First-principles data

## InBi in P4/nmm
r2SCAN results
net spin moment: 0.0 μ_B/atom

## BeRbAs in P63/mmc
r²SCAN+rVV10 results
V/N: 24 Å3/atom

## Zr2HfN4 in Cmcm
r2SCAN results
formation energy from the elements: -1.8 eV per atom

## Sc3TiN4 in Cmmm
the RPA on the bulk modulus (on r²SCAN's orbitals) results
B_RPA: 230 GPa

## SrPdIn3 in Pnma, (102) surface
r2SCAN results
work function Φ: 3.4 eV

## CoAsP in P21/c
r2SCAN results
mass density: 6.46 g/cc
decomposition energy (negative if stable): -1 meV atom⁻¹
cohesive energy of the solid: 4.07 eV per atom

## InAuSe2 in R-3m
HSE06 results
computed energy gap: 0.7 eV

## Co6Fe5Ge(100) surface in Immm
r2SCAN results
work function Φ: 4.9 eV

## PtSiSb in Pbca
r²SCAN+rVV10 results
bulk modulus K: 140 GPa

## GaHfGe in Cmcm
r2SCAN results
net spin moment: 0.0 μ_B/atom

## GaNiV6(321) surface in Pm-3
r2SCAN results
work function Φ: 4.0 eV

## Hg3K2F8 in C2/m
r2SCAN results
bulk modulus K: 33 GPa

## rock-salt MgSe in Fm-3m
HSE06 results
computed minimum direct band gap: 3.52 eV
computed electronic band gap Eg with SOC included: 2.51 eV
expt.: MgSe (zinc blende, F-43m): band gap = 4.05 eV (300 K); MgSe (zincblende, F-43m): band gap = 4.0 eV

## D019 SnFe3, transition: Curie
r²SCAN linear response results
TC^MFA (linear response): 2141 K
Curie-Weiss temperature from linear response: 2141 K
spin-wave bandwidth (linear response): 615 meV
spin stiffness D from linear-response theory: 332 meV Å²

## Al2Co in Fd-3m
r2SCAN results
remark: the crystal is unstable
energy released on F2 uptake: 10.25 eV per molecule

## cubic K2TeBr6
r²SCAN+rVV10 results
shear modulus of elasticity: 8 GPa
Young's modulus of elasticity: 22 GPa